Relaxed structures from a DFT study of interstitial O near the interface of SiO2 on 4H-SiC(11-20)

They can include metastable forms and reference structures, such as a clean host or a free molecule. Learned potentials proposed many of the starting structures, and made any amorphous part.

A periodic cell (C80H4O58Si106, charge +1, net moment 1 μB), relaxed in HSE06:
248
Lattice="10.6618 0 0 0 10.0772 0 0.455 0.5969 26.1351" pbc="T T T"
C 8.102 2.118 0.54
Si 2.797 0.161 0.638
C 2.823 2.082 0.6
C 6.414 9.525 0.612
Si 8.116 0.214 0.722
Si 4.571 5.194 0.737
C 4.552 7.082 0.672
C 10.052 7.223 0.746
Si 6.343 7.625 0.672
Si 1.021 2.637 0.776
Si 6.329 2.729 0.781
C 0.934 4.533 0.793
C 6.334 4.599 0.837
Si 9.922 5.355 0.799
C 1.078 9.516 0.759
Si 1.177 7.672 0.897
Si 9.02 2.728 2.143
Si 5.449 0.148 2.162
Si 0.126 0.17 2.228
Si 3.698 2.668 2.194
C 7.274 7.108 2.229
Si 9.049 7.771 2.236
C 3.675 9.617 2.206
C 9.014 9.657 2.236
C 5.461 2.035 2.267
C 0.119 2.054 2.269
C 3.685 4.551 2.255
C 9.028 4.619 2.281
Si 1.913 5.161 2.297
Si 7.252 5.224 2.319
Si 3.721 7.713 2.257
C 1.986 7.031 2.38
C 8.135 2.084 3.726
C 6.359 9.612 3.726
Si 2.803 0.164 3.752
Si 8.129 0.191 3.759
C 2.795 2.055 3.75
Si 1.014 2.676 3.796
Si 6.353 2.678 3.784
C 1.019 4.557 3.827
C 6.351 4.567 3.823
Si 4.581 5.196 3.788
Si 9.914 5.21 3.81
C 4.616 7.095 3.782
C 9.92 7.11 3.787
Si 1.039 7.716 3.825
Si 6.383 7.728 3.766
C 1.03 9.605 3.768
Si 0.137 0.161 5.304
Si 5.467 0.159 5.278
C 0.131 2.051 5.33
C 5.465 2.051 5.319
Si 3.688 2.676 5.295
Si 9.021 2.686 5.287
C 3.691 4.566 5.327
C 9.022 4.573 5.336
Si 1.918 5.197 5.339
Si 7.247 5.201 5.335
C 7.259 7.096 5.312
Si 3.704 7.717 5.308
Si 9.029 7.727 5.312
C 3.693 9.606 5.297
C 9.019 9.617 5.299
C 1.928 7.091 5.351
Si 2.804 0.158 6.833
Si 8.134 0.162 6.83
C 2.8 2.052 6.844
C 8.131 2.055 6.835
Si 6.355 2.675 6.846
C 4.592 7.09 6.845
Si 6.365 7.716 6.836
C 1.028 9.606 6.848
C 6.359 9.604 6.826
Si 1.024 2.677 6.858
C 1.028 4.565 6.876
C 6.357 4.564 6.87
Si 4.584 5.196 6.855
Si 9.917 5.2 6.856
C 9.922 7.095 6.851
Si 1.035 7.718 6.864
C 5.463 2.045 8.389
C 10.797 2.054 8.406
Si 3.687 2.673 8.379
Si 9.022 2.677 8.369
C 3.695 4.561 8.4
C 9.026 4.564 8.391
Si 1.921 5.197 8.4
Si 7.253 5.194 8.388
C 1.928 7.092 8.399
C 7.259 7.087 8.376
Si 3.702 7.712 8.37
Si 9.033 7.715 8.376
C 3.693 9.601 8.378
C 9.024 9.604 8.371
Si 5.468 10.227 8.36
Si 10.8 10.238 8.379
C 2.8 2.047 9.927
C 8.128 2.047 9.912
Si 1.028 2.681 9.94
Si 6.354 2.668 9.908
C 1.035 4.567 9.947
C 6.359 4.552 9.933
Si 4.585 5.189 9.929
Si 9.923 5.195 9.911
C 4.597 7.084 9.902
C 9.933 7.087 9.912
Si 1.041 7.718 9.921
Si 6.374 7.701 9.9
C 1.026 9.61 9.923
C 6.36 9.593 9.901
Si 2.8 10.231 9.909
Si 8.136 10.227 9.896
Si 9.031 2.675 11.426
C 7.293 7.059 11.431
Si 3.708 7.701 11.422
Si 9.064 7.709 11.441
C 9.031 9.597 11.428
Si 5.454 10.213 11.419
C 5.446 2.032 11.468
C 10.793 2.069 11.502
Si 3.67 2.675 11.46
C 3.694 4.551 11.479
C 9.038 4.558 11.452
Si 1.925 5.205 11.478
Si 7.26 5.168 11.451
C 1.935 7.099 11.462
C 3.686 9.598 11.458
Si 10.803 10.247 11.454
Si 6.415 2.642 12.904
C 4.658 7.019 12.895
Si 6.402 7.682 12.928
C 6.353 9.564 12.926
Si 8.125 10.184 12.948
C 8.117 2.011 12.951
C 2.758 2.054 12.981
C 6.351 4.498 13.042
Si 4.578 5.146 13.02
Si 9.943 5.224 12.963
C 9.962 7.105 12.994
Si 1.077 7.759 12.999
C 1.015 9.633 13.001
Si 2.785 10.245 12.992
Si 0.995 2.723 13.06
C 1.075 4.627 13.059
O 5.836 1.728 14.404
Si 8.955 2.723 14.425
Si 3.869 7.68 14.387
C 9.022 4.599 14.467
Si 7.272 5.263 14.5
C 7.261 7.121 14.489
C 2.075 7.261 14.532
Si 9.022 7.681 14.512
C 3.757 9.549 14.477
C 8.997 9.536 14.452
Si 5.531 10.079 14.484
Si 10.698 10.218 14.497
C 10.682 2.035 14.585
Si 3.237 2.753 14.606
C 3.679 4.599 14.641
Si 1.947 5.399 14.604
C 4.791 2.119 15.341
H 8.501 9.925 15.348
H 2.245 2.521 15.66
O 4.769 7.257 15.725
O 6.391 4.966 15.845
O 0.934 5.085 15.83
O 9.682 6.919 15.843
O 6.247 9.434 15.786
O 3.104 9.521 15.774
O 8.377 2.349 15.93
Si 9.987 5.312 15.915
O 0.593 9.518 15.857
O 10.901 2.435 15.977
Si 6.318 7.786 15.973
Si 1.811 8.463 15.966
Si 4.863 4.519 16.122
O 5.191 2.854 16.337
Si 9.594 2.81 16.936
O 9.542 4.429 17.203
O 1.684 7.669 17.349
O 6.94 7.486 17.43
O 4.304 4.983 17.54
O 9.608 2.075 18.329
Si 7.147 8.142 18.924
Si 1.709 7.866 18.958
O 8.579 8.902 18.97
Si 4.509 4.437 19.057
O 5.836 9.066 19.123
O 3.877 2.983 19.235
O 3.26 8.186 19.235
O 0.579 8.964 19.326
O 6.08 4.363 19.377
O 3.828 0.502 19.597
O 1.401 6.543 19.841
Si 9.286 2.149 19.913
Si 4.404 9.12 19.866
O 3.768 5.449 20.035
Si 9.797 9.245 20.005
O 7.743 2.511 20.144
O 7.179 7.109 20.146
Si 3.304 1.855 20.224
O 1.705 2.033 20.257
O 9.647 0.697 20.462
O 10.162 3.239 20.707
Si 6.86 3.747 20.661
Si 2.428 5.794 20.859
Si 0.979 3.028 21.307
O 7.72 4.919 21.334
O 1.71 4.466 21.404
O 9.707 8.443 21.391
O 4.57 8.722 21.419
Si 7.149 6.399 21.599
O 3.725 1.89 21.778
O 5.82 3.291 21.778
O 2.96 6.719 22.08
O 5.626 6.429 22.154
Si 4.385 7.442 22.396
Si 5.002 2.253 22.68
O 8.089 7.046 22.735
O 1.004 2.35 22.783
Si 8.978 8.388 22.827
O 5.892 0.962 22.998
O 7.983 9.611 23.143
Si 7.18 0.687 23.937
O 4.421 7.943 23.923
O 8.073 2.04 23.958
O 10.126 8.3 23.97
O 4.532 2.922 24.056
O 10.037 3.781 24.076
Si 0.857 3.151 24.178
O 2.222 4.034 24.366
O 7.591 4.566 24.463
Si 8.644 3.313 24.773
Si 3.635 3.677 25.144
Si 3.964 8.365 25.398
Si 10.304 8.983 25.415
O 6.48 10.478 25.398
Si 7.768 5.794 25.532
O 7.449 7.412 25.486
O 3.874 9.999 25.507
O 9.153 10.115 25.544
O 0.767 2.456 25.642
O 4.315 5.1 25.558
O 0.97 9.954 25.552
O 9.375 5.645 25.706
O 2.48 7.749 25.718
H 6.011 2.89 25.752
H 1.914 5.53 26.058

A periodic cell (C80H4O58Si106), relaxed in HSE06:
248
Lattice="10.6618 0 0 0 10.0772 0 0.455 0.5969 26.1351" pbc="T T T"
C 8.102 2.129 0.539
Si 2.798 0.172 0.638
C 2.824 2.094 0.598
C 6.415 9.535 0.624
Si 8.117 0.226 0.73
Si 4.572 5.205 0.734
C 4.551 7.094 0.67
C 10.051 7.237 0.749
Si 6.343 7.637 0.678
Si 1.022 2.652 0.778
Si 6.33 2.742 0.781
C 0.935 4.548 0.789
C 6.336 4.612 0.834
Si 9.923 5.369 0.798
C 1.077 9.53 0.76
Si 1.175 7.687 0.902
Si 9.021 2.743 2.143
Si 0.127 0.186 2.232
Si 5.449 0.162 2.171
Si 3.698 2.682 2.193
C 7.273 7.123 2.233
Si 9.049 7.787 2.242
C 3.675 9.631 2.206
C 9.016 9.673 2.24
C 0.119 2.07 2.268
C 5.461 2.05 2.265
C 3.686 4.566 2.251
C 9.029 4.635 2.277
Si 1.914 5.176 2.296
Si 7.252 5.24 2.319
Si 3.72 7.728 2.259
C 1.986 7.046 2.381
C 2.795 2.073 3.745
C 8.135 2.102 3.721
C 6.359 9.63 3.733
Si 2.803 0.181 3.756
Si 8.129 0.209 3.765
Si 1.015 2.694 3.797
Si 6.353 2.696 3.785
C 1.02 4.575 3.823
C 6.352 4.586 3.818
Si 4.581 5.214 3.787
Si 9.915 5.228 3.809
C 4.616 7.113 3.781
C 9.92 7.129 3.787
Si 1.039 7.734 3.83
Si 6.383 7.747 3.773
C 1.03 9.623 3.769
Si 0.136 0.181 5.311
Si 5.467 0.18 5.291
C 0.132 2.071 5.325
C 5.466 2.073 5.314
Si 3.689 2.696 5.294
Si 9.021 2.707 5.287
C 3.692 4.586 5.32
C 9.023 4.594 5.329
Si 1.919 5.216 5.339
Si 7.248 5.223 5.334
C 7.258 7.119 5.314
Si 3.704 7.737 5.313
Si 9.028 7.748 5.318
C 3.692 9.626 5.298
C 9.017 9.638 5.303
C 1.927 7.111 5.351
Si 2.803 0.179 6.841
Si 8.131 0.186 6.84
C 2.801 2.073 6.834
C 8.132 2.079 6.825
Si 6.356 2.7 6.845
C 4.591 7.113 6.845
Si 6.363 7.742 6.846
C 6.355 9.63 6.839
Si 1.025 2.698 6.858
C 1.029 4.587 6.868
C 6.359 4.59 6.858
Si 4.585 5.218 6.853
Si 9.918 5.224 6.855
C 9.92 7.12 6.852
Si 1.034 7.739 6.87
C 1.025 9.627 6.85
C 5.467 2.076 8.378
C 10.799 2.075 8.396
Si 3.691 2.696 8.372
Si 9.024 2.703 8.364
C 3.697 4.584 8.388
C 9.028 4.593 8.379
Si 1.924 5.218 8.398
Si 7.253 5.226 8.381
C 1.925 7.113 8.399
C 7.254 7.121 8.383
Si 3.7 7.735 8.379
Si 9.029 7.744 8.384
C 3.689 9.623 8.381
C 9.018 9.631 8.378
Si 5.463 10.26 8.386
Si 10.796 10.259 8.389
C 2.808 2.063 9.902
C 8.132 2.078 9.893
Si 1.038 2.696 9.933
Si 6.358 2.704 9.905
C 1.039 4.584 9.931
C 6.368 4.595 9.91
Si 4.589 5.213 9.924
Si 9.93 5.224 9.905
C 4.593 7.107 9.904
C 9.925 7.117 9.915
Si 1.035 7.737 9.93
Si 6.365 7.752 9.917
C 1.017 9.627 9.929
C 6.344 9.638 9.937
Si 2.797 10.248 9.922
Si 8.126 10.259 9.914
Si 3.676 2.683 11.444
Si 9.056 2.703 11.403
C 9.043 4.595 11.424
Si 7.273 5.262 11.418
C 7.275 7.151 11.446
Si 3.702 7.713 11.435
C 5.458 2.08 11.456
C 10.809 2.081 11.478
C 3.695 4.562 11.46
Si 1.929 5.208 11.473
C 1.926 7.104 11.461
Si 9.05 7.75 11.453
C 3.678 9.605 11.465
C 9.002 9.631 11.45
Si 5.441 10.262 11.493
Si 10.783 10.26 11.468
Si 6.471 2.776 12.848
C 2.75 2.018 12.923
C 8.162 2.057 12.893
C 6.399 4.62 12.923
C 4.638 7.026 12.907
Si 1.013 2.706 13.049
C 1.072 4.607 13.037
Si 4.601 5.142 13.002
Si 9.939 5.223 12.954
C 9.938 7.107 12.997
Si 1.058 7.733 13.011
Si 6.366 7.749 12.987
C 0.99 9.611 13.007
Si 2.763 10.212 13.004
Si 8.067 10.24 12.982
C 6.268 9.673 13.078
O 6.123 2.427 14.386
Si 8.959 2.712 14.412
Si 3.828 7.626 14.411
Si 3.393 2.593 14.535
C 9.019 4.588 14.455
Si 7.255 5.239 14.472
C 7.238 7.103 14.523
C 2.042 7.174 14.536
Si 8.995 7.679 14.523
C 3.668 9.457 14.515
C 8.959 9.543 14.456
Si 10.673 10.197 14.503
C 10.701 2.018 14.578
C 3.711 4.473 14.605
Si 1.967 5.302 14.591
Si 5.365 10.133 14.764
C 5.052 1.904 15.114
H 8.47 9.917 15.363
H 2.463 2.222 15.61
O 4.73 7.178 15.736
O 6.38 4.825 15.793
O 0.934 5.021 15.813
O 9.688 6.899 15.837
O 2.999 9.436 15.815
O 8.435 2.311 15.934
Si 9.991 5.289 15.895
O 6.18 9.335 15.934
O 0.515 9.428 15.853
O 0.298 2.41 15.969
Si 6.272 7.698 16.012
Si 1.729 8.364 15.969
Si 4.888 4.258 16.09
O 5.037 2.601 16.345
Si 9.651 2.787 16.918
O 9.565 4.405 17.194
O 1.6 7.581 17.364
O 4.338 4.823 17.491
O 6.909 7.342 17.465
O 9.662 2.062 18.325
Si 7.122 8.054 18.922
Si 4.515 4.394 19.031
Si 1.661 7.823 18.958
O 8.545 8.837 18.965
O 5.81 8.977 19.114
O 3.208 8.173 19.222
O 3.887 2.956 19.317
O 0.541 8.928 19.331
O 6.08 4.363 19.398
O 3.858 0.467 19.624
Si 9.292 2.125 19.891
O 1.371 6.517 19.878
Si 4.384 9.062 19.854
O 3.754 5.453 19.957
Si 9.756 9.207 19.995
O 7.753 2.507 20.119
O 7.175 7.069 20.188
Si 3.31 1.804 20.258
O 1.706 1.951 20.282
O 9.599 0.661 20.444
O 10.171 3.193 20.718
Si 6.861 3.723 20.66
Si 2.437 5.75 20.834
Si 0.989 2.977 21.306
O 1.746 4.403 21.373
O 7.718 4.878 21.375
O 9.677 8.422 21.395
O 4.553 8.655 21.407
Si 7.15 6.359 21.634
O 3.71 1.835 21.822
O 5.817 3.241 21.766
O 2.972 6.64 22.083
O 5.629 6.385 22.2
Si 4.378 7.393 22.403
Si 4.997 2.228 22.69
O 1.004 2.331 22.799
O 8.089 7.021 22.768
Si 8.968 8.372 22.837
O 5.888 0.941 23.021
O 7.976 9.596 23.161
O 4.398 7.933 23.92
Si 7.183 0.681 23.95
O 8.071 2.039 23.959
O 10.126 8.306 23.974
O 4.539 2.929 24.058
O 10.037 3.783 24.075
Si 0.857 3.152 24.179
O 2.223 4.036 24.361
O 7.594 4.572 24.466
Si 8.643 3.315 24.773
Si 3.637 3.684 25.141
Si 3.959 8.37 25.396
Si 10.302 8.995 25.418
O 6.479 10.489 25.411
Si 7.772 5.805 25.53
O 7.45 7.424 25.491
O 3.87 10.006 25.504
O 9.148 10.125 25.547
O 0.766 2.467 25.647
O 4.315 5.109 25.554
O 0.966 9.968 25.553
O 9.379 5.661 25.701
O 2.474 7.761 25.721
H 6.014 2.905 25.751
H 1.915 5.543 26.054

A periodic cell (C80H4O58Si106, charge -1, net moment 1 μB), relaxed in HSE06:
248
Lattice="10.6618 0 0 0 10.0772 0 0.455 0.5969 26.1351" pbc="T T T"
C 8.097 2.097 0.542
Si 2.801 0.138 0.636
C 2.828 2.057 0.595
C 6.416 9.502 0.638
Si 8.117 0.196 0.734
Si 4.571 5.168 0.726
C 4.553 7.058 0.676
C 10.053 7.209 0.744
Si 6.345 7.602 0.677
Si 1.026 2.622 0.775
Si 6.329 2.712 0.779
C 0.938 4.519 0.79
C 6.338 4.581 0.832
Si 9.925 5.34 0.793
C 1.079 9.5 0.761
Si 1.177 7.657 0.896
Si 9.022 2.716 2.141
Si 5.452 0.133 2.175
Si 0.128 0.162 2.228
Si 3.697 2.653 2.188
C 3.687 4.537 2.248
C 7.277 7.095 2.232
Si 9.052 7.761 2.236
C 3.677 9.602 2.205
C 9.019 9.647 2.242
C 0.121 2.046 2.271
C 5.461 2.023 2.266
C 9.031 4.609 2.276
Si 1.915 5.15 2.295
Si 7.253 5.212 2.316
Si 3.723 7.699 2.257
C 1.987 7.02 2.38
C 2.794 2.05 3.742
C 8.135 2.08 3.722
C 6.361 9.607 3.733
Si 2.803 0.158 3.75
Si 8.131 0.187 3.764
Si 1.014 2.672 3.797
Si 6.353 2.673 3.784
C 1.02 4.554 3.824
C 6.353 4.563 3.818
Si 4.582 5.19 3.783
Si 9.915 5.206 3.808
C 4.618 7.09 3.78
C 9.921 7.106 3.785
Si 1.041 7.712 3.826
Si 6.385 7.723 3.769
C 1.031 9.601 3.766
Si 0.137 0.164 5.306
Si 5.468 0.162 5.284
C 0.13 2.054 5.325
C 5.465 2.055 5.314
Si 3.687 2.679 5.289
Si 9.019 2.689 5.289
C 3.692 4.569 5.317
C 9.023 4.576 5.33
Si 1.919 5.199 5.341
Si 7.248 5.203 5.337
C 1.929 7.094 5.348
C 7.261 7.099 5.31
Si 3.706 7.719 5.307
Si 9.03 7.729 5.315
C 3.694 9.608 5.289
C 9.019 9.62 5.299
Si 2.803 0.167 6.828
Si 8.133 0.172 6.835
C 2.797 2.062 6.826
C 8.128 2.066 6.829
Si 6.352 2.686 6.85
C 4.593 7.099 6.837
C 9.922 7.105 6.848
Si 6.367 7.726 6.841
C 1.026 9.616 6.842
C 6.358 9.615 6.825
Si 1.02 2.686 6.858
C 1.028 4.575 6.872
C 6.358 4.575 6.864
Si 4.584 5.205 6.852
Si 9.916 5.21 6.859
Si 1.036 7.727 6.866
C 5.461 2.066 8.382
C 10.79 2.07 8.394
Si 3.684 2.69 8.366
Si 9.015 2.694 8.375
C 3.695 4.578 8.385
C 9.025 4.581 8.384
Si 1.921 5.212 8.407
Si 7.251 5.211 8.394
C 1.928 7.107 8.392
C 7.259 7.106 8.373
Si 3.703 7.728 8.368
Si 9.033 7.732 8.382
C 3.692 9.617 8.359
C 9.021 9.621 8.367
Si 5.466 10.249 8.366
Si 10.796 10.254 8.38
C 2.787 2.067 9.886
C 8.121 2.071 9.905
Si 1.015 2.7 9.938
Si 6.346 2.695 9.927
C 1.033 4.587 9.947
C 6.363 4.583 9.928
Si 4.587 5.213 9.924
Si 9.921 5.216 9.916
C 4.601 7.105 9.886
C 9.932 7.109 9.908
Si 1.04 7.738 9.925
Si 6.375 7.733 9.908
C 1.021 9.63 9.912
C 6.355 9.623 9.899
Si 2.797 10.252 9.894
Si 8.13 10.253 9.903
Si 3.666 2.697 11.418
Si 9.003 2.702 11.445
C 9.04 4.59 11.442
C 1.937 7.122 11.449
C 7.292 7.113 11.431
Si 3.713 7.726 11.414
Si 9.064 7.741 11.45
C 3.688 9.617 11.417
C 9.022 9.626 11.425
Si 5.451 10.261 11.433
C 5.44 2.077 11.459
C 10.773 2.098 11.486
C 3.689 4.578 11.452
Si 1.926 5.23 11.495
Si 7.261 5.218 11.465
Si 10.791 10.274 11.454
C 8.068 2.029 12.949
C 2.73 2.063 12.887
C 4.663 7.052 12.877
Si 6.401 7.747 12.948
Si 2.776 10.262 12.94
Si 6.325 2.704 13.015
Si 1.012 2.754 13.039
C 6.358 4.588 13.001
Si 4.587 5.176 13
Si 9.961 5.258 12.981
C 9.968 7.131 12.987
Si 1.086 7.774 13.006
C 1.009 9.649 12.977
C 6.323 9.634 12.952
Si 8.096 10.219 12.956
C 1.083 4.654 13.089
C 8.876 4.544 14.274
Si 3.564 2.626 14.414
Si 8.953 2.709 14.394
Si 3.862 7.726 14.36
C 3.748 9.573 14.4
C 9.006 9.564 14.436
C 5.354 2.067 14.538
C 10.716 2.081 14.538
Si 7.237 5.328 14.512
C 7.28 7.182 14.506
C 2.087 7.278 14.517
Si 9.062 7.696 14.534
Si 5.467 10.249 14.53
Si 10.705 10.259 14.48
C 3.724 4.527 14.582
Si 2.006 5.391 14.654
H 8.512 9.943 15.339
H 2.873 2.12 15.612
O 4.752 7.322 15.696
O 3.098 9.63 15.688
O 5.488 2.708 15.831
O 9.805 6.979 15.815
O 6.207 9.503 15.793
O 0.597 9.57 15.835
O 8.48 2.368 15.935
O 0.357 2.542 15.889
O 6.382 5.047 15.871
Si 4.96 4.28 16.004
O 1.138 5.17 15.996
Si 6.287 7.858 15.958
Si 1.856 8.555 15.952
Si 9.719 2.966 16.835
Si 10.522 5.842 16.768
O 9.531 4.565 16.977
O 1.904 7.856 17.335
O 4.296 4.521 17.441
O 6.898 7.504 17.41
O 10.897 6.396 18.195
O 9.794 2.325 18.282
Si 1.361 7.48 18.904
Si 6.993 8.109 18.93
Si 4.398 4.173 19.017
O 8.355 8.98 19.012
O 5.568 8.844 19.123
O 4.038 2.623 19.245
O 0.408 8.8 19.234
O 3.027 7.757 19.364
O 5.937 4.377 19.455
O 3.464 10.252 19.647
Si 9.32 2.203 19.816
O 3.422 5.087 19.883
Si 4.109 8.799 19.855
Si 9.698 9.233 19.918
O 7.755 2.55 19.97
O 7.165 7.056 20.14
Si 3.252 1.625 20.228
O 9.651 0.72 20.272
O 1.695 2.03 20.282
O 1.227 6.556 20.326
Si 6.833 3.698 20.615
O 10.129 3.181 20.809
Si 2.349 5.648 20.975
O 7.721 4.842 21.308
Si 0.948 2.933 21.386
O 4.444 8.544 21.432
O 9.62 8.555 21.379
O 1.661 4.341 21.642
Si 7.205 6.338 21.581
O 3.738 1.705 21.77
O 5.876 3.134 21.765
O 3.13 6.367 22.206
O 5.726 6.366 22.228
Si 4.42 7.293 22.437
Si 4.991 2.149 22.655
O 8.183 6.964 22.708
O 0.973 2.186 22.848
Si 8.977 8.362 22.816
O 5.86 0.866 23.051
O 7.936 9.519 23.227
Si 7.159 0.633 23.969
O 8.051 1.99 23.968
O 4.513 2.883 24.011
O 4.448 7.872 23.951
O 10.139 8.296 23.959
O 10.035 3.724 24.084
Si 0.846 3.069 24.189
O 2.203 3.963 24.391
O 7.595 4.532 24.465
Si 8.635 3.268 24.766
Si 3.64 3.632 25.121
Si 3.969 8.332 25.396
Si 10.307 8.968 25.405
O 6.466 10.472 25.442
Si 7.775 5.769 25.522
O 7.452 7.388 25.49
O 3.87 9.967 25.507
O 4.318 5.057 25.551
O 0.976 9.935 25.552
O 9.156 10.098 25.558
O 0.745 2.418 25.677
H 6.007 2.881 25.748
O 9.382 5.629 25.698
O 2.481 7.727 25.723
H 1.918 5.511 26.053

A periodic cell (C80H4O58Si106, charge -2), relaxed in HSE06:
248
Lattice="10.6618 0 0 0 10.0772 0 0.455 0.5969 26.1351" pbc="T T T"
C 8.095 2.095 0.539
Si 2.799 0.135 0.635
C 2.826 2.054 0.59
C 6.414 9.5 0.638
Si 8.115 0.193 0.735
Si 4.568 5.165 0.725
C 4.551 7.056 0.675
C 10.05 7.207 0.743
Si 6.342 7.6 0.678
Si 1.022 2.618 0.766
Si 6.327 2.71 0.778
C 0.935 4.516 0.784
C 6.336 4.58 0.829
Si 9.922 5.338 0.792
C 1.077 9.498 0.759
Si 1.174 7.656 0.897
Si 9.019 2.714 2.141
Si 5.45 0.131 2.175
Si 0.126 0.16 2.228
Si 3.694 2.65 2.187
C 3.684 4.535 2.245
C 7.275 7.093 2.23
Si 9.05 7.758 2.238
C 3.675 9.6 2.203
C 9.017 9.645 2.241
C 0.119 2.044 2.264
C 5.458 2.021 2.263
C 9.028 4.607 2.272
Si 1.912 5.147 2.292
Si 7.251 5.21 2.316
Si 3.721 7.696 2.258
C 1.985 7.018 2.378
C 2.792 2.048 3.738
C 8.132 2.078 3.719
C 6.359 9.605 3.731
Si 2.801 0.156 3.751
Si 8.129 0.185 3.766
Si 1.011 2.67 3.795
Si 6.35 2.671 3.784
C 1.018 4.552 3.819
C 6.35 4.561 3.815
Si 4.579 5.188 3.784
Si 9.913 5.203 3.808
C 4.616 7.088 3.778
C 9.919 7.105 3.783
Si 1.039 7.709 3.827
Si 6.383 7.721 3.771
C 1.029 9.599 3.763
Si 0.135 0.162 5.308
Si 5.466 0.16 5.288
C 0.127 2.053 5.32
C 5.462 2.053 5.311
Si 3.684 2.677 5.291
Si 9.016 2.687 5.291
C 3.689 4.567 5.314
C 9.021 4.574 5.324
Si 1.916 5.197 5.342
Si 7.245 5.201 5.339
C 1.927 7.093 5.346
C 7.259 7.097 5.308
Si 3.704 7.717 5.31
Si 9.029 7.727 5.318
C 3.691 9.606 5.286
C 9.016 9.619 5.297
Si 2.801 0.166 6.831
Si 8.131 0.171 6.839
C 2.795 2.06 6.822
C 8.125 2.064 6.825
C 4.591 7.098 6.834
C 9.92 7.104 6.846
Si 6.365 7.724 6.846
C 1.024 9.614 6.839
C 6.356 9.613 6.823
Si 1.017 2.685 6.861
Si 6.349 2.684 6.853
C 1.026 4.574 6.867
C 6.355 4.574 6.86
Si 4.582 5.203 6.855
Si 9.913 5.208 6.859
Si 1.034 7.725 6.87
C 5.458 2.064 8.379
C 10.788 2.069 8.39
Si 3.682 2.688 8.37
Si 9.012 2.694 8.38
C 3.692 4.577 8.38
C 9.023 4.581 8.372
Si 1.918 5.21 8.411
Si 7.249 5.208 8.399
C 1.926 7.106 8.391
C 7.257 7.104 8.371
Si 3.701 7.726 8.373
Si 9.032 7.73 8.389
C 3.69 9.615 8.356
C 9.019 9.62 8.365
Si 5.465 10.247 8.372
Si 10.793 10.253 8.385
C 2.784 2.066 9.882
C 8.119 2.07 9.903
Si 1.01 2.701 9.945
Si 6.345 2.693 9.932
C 1.029 4.587 9.94
C 6.36 4.581 9.925
Si 4.585 5.21 9.928
Si 9.915 5.213 9.92
C 4.599 7.103 9.885
C 9.93 7.109 9.907
Si 1.036 7.737 9.932
Si 6.376 7.729 9.917
C 1.019 9.63 9.91
C 6.354 9.619 9.897
Si 2.795 10.251 9.897
Si 8.13 10.253 9.912
Si 3.666 2.699 11.42
C 3.68 4.579 11.445
C 9.045 4.593 11.425
C 7.291 7.107 11.43
Si 3.71 7.724 11.419
C 3.686 9.615 11.412
C 9.021 9.623 11.426
Si 5.451 10.26 11.438
C 5.438 2.074 11.456
C 10.772 2.099 11.484
Si 8.998 2.711 11.456
Si 1.915 5.228 11.5
Si 7.266 5.207 11.477
C 1.934 7.122 11.45
Si 9.064 7.734 11.466
Si 10.786 10.276 11.46
C 2.728 2.062 12.883
C 4.66 7.05 12.876
C 6.326 9.63 12.949
Si 2.772 10.263 12.937
C 8.072 2.032 12.955
Si 6.333 2.708 13.016
Si 1.007 2.762 13.047
C 6.344 4.586 13
Si 4.588 5.172 12.999
Si 9.918 5.232 13.032
C 9.965 7.125 12.995
Si 6.406 7.738 12.955
Si 1.073 7.771 13.013
C 1.006 9.651 12.979
Si 8.099 10.229 12.965
C 1.076 4.656 13.082
Si 3.563 2.627 14.411
Si 8.955 2.806 14.389
C 8.944 4.59 14.366
Si 3.857 7.721 14.359
C 3.751 9.57 14.389
C 9.004 9.559 14.44
C 5.351 2.063 14.534
C 10.709 2.093 14.536
Si 7.312 5.291 14.502
C 7.284 7.169 14.503
C 2.08 7.281 14.526
Si 5.471 10.244 14.525
Si 10.692 10.277 14.482
C 3.716 4.528 14.579
Si 9.065 7.685 14.552
Si 1.988 5.387 14.651
H 8.512 9.955 15.336
H 2.866 2.119 15.604
O 4.746 7.317 15.696
O 3.1 9.645 15.674
O 5.477 2.706 15.829
O 6.202 9.489 15.789
O 0.599 9.591 15.834
O 8.471 2.386 15.925
O 0.352 2.549 15.89
O 6.39 5.047 15.85
O 9.803 7.028 15.872
Si 6.29 7.839 15.942
Si 4.975 4.288 15.984
O 1.133 5.174 16
Si 1.856 8.577 15.95
Si 9.706 2.973 16.829
Si 10.504 5.831 16.769
O 9.589 4.546 17.173
O 4.312 4.523 17.432
O 6.887 7.502 17.413
O 1.958 7.947 17.365
O 9.761 2.225 18.246
O 10.946 6.441 18.166
Si 1.377 7.504 18.893
Si 7.001 8.111 18.921
Si 4.4 4.173 19
O 8.37 8.972 19.013
O 5.587 8.863 19.14
O 4.063 2.616 19.239
O 0.43 8.826 19.26
O 3.053 7.738 19.396
O 5.929 4.394 19.471
O 3.464 10.246 19.66
Si 9.313 2.185 19.782
O 3.403 5.064 19.872
Si 4.125 8.8 19.862
Si 9.706 9.237 19.923
O 7.75 2.552 19.96
O 7.165 7.062 20.142
Si 3.262 1.629 20.218
O 9.631 0.718 20.311
O 1.709 2.045 20.269
O 1.222 6.576 20.325
Si 6.839 3.701 20.608
O 10.131 3.183 20.757
Si 2.341 5.656 20.956
O 7.728 4.843 21.307
Si 0.939 2.947 21.357
O 9.62 8.542 21.38
O 4.462 8.55 21.444
O 1.639 4.357 21.637
Si 7.207 6.337 21.575
O 3.743 1.716 21.765
O 5.893 3.135 21.773
O 3.136 6.362 22.192
O 5.73 6.36 22.231
Si 4.423 7.287 22.432
Si 4.997 2.153 22.649
O 8.178 6.96 22.715
O 0.959 2.199 22.825
Si 8.976 8.356 22.814
O 5.859 0.866 23.052
O 7.935 9.515 23.23
Si 7.158 0.631 23.966
O 8.053 1.987 23.968
O 4.518 2.882 24.009
O 4.444 7.859 23.952
O 10.135 8.292 23.961
O 10.032 3.729 24.082
Si 0.845 3.072 24.172
O 2.205 3.961 24.381
O 7.593 4.53 24.465
Si 8.634 3.266 24.764
Si 3.639 3.629 25.116
Si 3.967 8.326 25.395
Si 10.305 8.965 25.406
O 6.466 10.471 25.44
O 4.317 5.054 25.548
Si 7.772 5.769 25.52
O 7.448 7.388 25.49
O 0.973 9.932 25.55
O 3.868 9.962 25.504
O 9.155 10.095 25.559
O 0.746 2.418 25.661
H 6.007 2.881 25.745
O 9.379 5.631 25.695
O 2.476 7.725 25.722
H 1.914 5.507 26.046
